| compound | symmetry | case | functional | result |
|---|---|---|---|---|
| WIr2Co | Amm2, #38 | - | DFT (PBEsol) | a-axis length 4.265 angstrom; b 5.416 angstrom; unit-cell parameter c 9.293 angstrom |
| WP2 | Cmc21 | Li substituting for W, 12.5% Li | DFT (r2SCAN) | a-axis length 3.161 angstrom; b 11.26 angstrom; unit-cell parameter c 5.011 angstrom; average distance from the dopant site to its 7 nearest neighbors 2.534 angstrom; ΔV_atom/V_atom 0.543 % |
| Sc3Ge4 | Cmcm | - | DFT (r2SCAN) | a-axis length 3.837 angstrom; b 10.13 angstrom; unit-cell parameter c 13.65 angstrom |
| SnGe | Cm, #8 | - | DFT (r2SCAN) | a-axis length 14.36 angstrom; b 4.322 angstrom; unit-cell parameter c 6.144 angstrom |